Task: estimate the r²SCAN+rVV10 result for a B1-SrO/B1-BaO (111) superlattice (period of 2 + 1 cation planes, relaxed to zero stress) (remark: not checked against measurements).
Answer: energy relative to 0.667 rock-salt SrO + 0.333 rock-salt BaO 39.5 meV per formula unit